Calculated properties

Formula, Symmetry, Case, Functional, Remark, Result
C12H4F4Cl2Se2, P-1, -, rVV10, doubtful: the cell isn't fully relaxed, me* 6.77 m0
Ba3SrMg2Si4O14, Cm, +2% strain applied along the [010] axis, HSE06, -, unit-cell edge length a 11.45 angstrom; lattice parameter b 11.85 angstrom; cell length c 5.317 angstrom; density 4.074 g/cm^3; average nearest-neighbour interatomic distance 1.824 angstrom; min. Ba–1NN distance 2.645 angstrom
Ti2FeRuCo2Al2, P-4m2, -, HSE06, -, ΔEf -0.6 eV/atom
ScIn3C3, P6_3/mmc, -, PET-OMat-S (machine-learned potential), -, C44 56.36 GPa; Poisson's ratio (Voigt–Reuss–Hill average) 0.256; aggregate compressional wave velocity VP 5.435 km s⁻¹; transverse elastic wave velocity in the polycrystal 3.112 km s⁻¹; Debye temperature (elastic) 410.6 K